Calculated properties

We ran DFT (PBEsol) on ScIrGa (space group P-62m) and found that its enthalpy of formation is -0.84 eV per atom.